DFT results

[DFT-r2SCAN] SrAg2Zn (11-20) (#160), d_slab = 6.8 Å: mean distance to the nearest neighbour = 2.752 Å, shortest distance between two atoms = 2.595 Å
[r²SCAN+D3(BJ)-ATM] TaSi2 (#153), Pd_Si defect, 1 out of 18: density of states within about 0.4 eV of the Fermi level = 0.284 states/eV per atom
[DFT-r2SCAN] Ta2Fe3Sn (#194), neutral V_Sn defect, 36-atom simulation cell, with respect to the elemental phases: defect formation energy = 2.47 eV
[SevenNet-0 (machine-learned potential)] MoCoNi2Si5 (#44): energy of formation = -0.41 eV/atom
[DFT-r2SCAN] Zr2AsN, (110) slab, ~8 Å thick ({100} of the parent cubic lattice), outermost As replaced by C: calculated band gap = 0.00 eV
[DFT-HSE06] PdTl2Br2Cl4 (101) (#139), d_slab = 11.3 Å: calculated smallest direct gap = 2.120 eV
[DFT-r2SCAN] Sc2HfZr3Al6 (#44): mean distance from Hf to its 12 nearest neighbours = 2.994 Å
[DFT-r2SCAN] KRb3Li4Te4 (#107): bulk modulus = 20 GPa
[DFT-HSE06] CuGa2AsSe2 (010) (#36), d_slab = 3.4 Å: calculated band gap = 2.46 eV
[DFT-PBEsol] HfPd8Al2 (#71): volume = 15.1 Å³/atom
[DFT-r2SCAN] Ru4Ir4Co, (100) film, about 8 Å thick (on the ordered crystal's own axes): net moment = 0.32 μB/atom
[PET-OMat-S (machine-learned potential)] TlIn4I5 (C2/m), Pb substituting for In (site 2 of 2), 1 in 12 (remark: doubtful: it relaxed to a cell whose proportions differ from the given one's by over 8%): substitution energy = 0.48 eV
[MACE-MPA-0 (machine-learned potential)] Mg2SnSiAs4 (100) (#82), d_slab = 9.0 Å: surface energy = 0.74 J/m2
[DFT-HSE06] Zr2TiGeO8 (#21): calculated widest gap near the Fermi level = 4.498 eV, calculated gap between filled and empty levels = 4.498 eV
[DFT-r2SCAN] Hf5Al2N3 (#166), neutral V_N defect (site 1 of 2), 40-atom simulation cell, with respect to the elemental phases: defect formation energy = 4.75 eV
[mBEEF] MnFe2ZnN (#123), Cd_Fe defect, 1 out of 12: density of states within about 0.4 eV of the Fermi level = 0.620 states/eV per atom, spin polarisation near the Fermi level = -36.95 %, net spin moment of the cell = 40.73 μB, largest spin moment on one atom = 3.043 μB
[DFT-HSE06] Ge6SnTe8 (#148), two-dimensional structure, layer count 1: ionization energy = 5.33 eV
[DFT-HSE06] karrooite (MgTi2O5) (Cmcm), Ta substituting for Mg, 1 in 6 (remark: doubtful): net spin moment of the cell = 3 μB
[evGW0@r²SCAN] chalcopyrite ZnGeP2, Mg_Zn defect, 1 out of 8: calculated widest gap near the Fermi level = 1.740 eV, calculated gap between filled and empty levels = 1.740 eV; vs lab value: undoped ZnGeP2 (chalcopyrite, I-42d): band gap = 2.2 eV (298 K)
[BEEF-vdW] Y4Ag2InGa (11-20) (#166), d_slab = 12.8 Å: calculated band gap = 0.00 eV
[DFT-PBEsol] BiSb3Te3S3 (#6): density = 5.933 g/cm³, mean distance to the nearest neighbour = 2.732 Å, lattice constant a = 11.64 Å, lattice constant b = 4.078 Å, lattice constant c = 12.98 Å, β of the conventional cell = 107.0 °
[TM] Sc6RuBi2 (#189), neutral H_i defect, 27-atom supercell: density of states within about 0.4 eV of the Fermi level = 0.866 states/eV per atom
[DFT-PBEsol] Ti3Al7 (#2), neutral V_Al defect (site 1 of 4), in the aluminum-rich limit, using a cell of 30 atoms: defect formation energy = 1.86 eV
[DFT-PBEsol] GdCrO4 zircon (110), d_slab = 7.6 Å: spin polarisation near the Fermi level = 97.50 %, largest spin moment on one atom = 6.897 μB